crystal & case & method & remark & result \\
\hline
interstitial nitrogen in an a-Ta$_2$O$_5$ stack contacted on both sides by TiN(001) electrodes, with an O excess of 5.2 nm⁻² & 0.8 Å from the terminating plane of the electrode at interface 1, density per area 8.6×10¹³ cm⁻² & LAK & one site in one model & electron transfer to the electrode from the defect (QTAIM/Bader), number of electrons -0.89; Q$_{Bader}$(N) -0.90 e \\
V_O with NH added near the interface of o-Hf$_{0.5}$Zr$_{0.5}$O$_2$(100) on a-Al$_2$O$_3$ & within non-crystalline Al$_2$O$_3$, 0.0 Å from interface no. 1 & r²SCAN & one site in one model; a metastable level in HSE06; the passivant doesn't stay bonded at the defect; the same calculation in HSE06 missed its lab check & (+2/+1) charge transition level above the VBM of orthorhombic Hf$_{0.5}$Zr$_{0.5}$O$_2$ 1.11 eV; (+1/0) charge transition level above the VBM of orthorhombic Hf$_{0.5}$Zr$_{0.5}$O$_2$ 1.16 eV \\